DFT results

At the PBE0-D3(BJ) level, gaseous [BaF2]2 shows a shortest Ba–F bond distance between the central atom and a ligand of 2.250 angstrom, a longest Ba-F bond length, centre to ligand of 2.609 angstrom, a central Ba atomic charge from intrinsic atomic orbitals of 1.91 e, a QTAIM atomic charge q(Ba) at the central atom of 1.71 e and a separation of the two central atoms of 3.537 angstrom.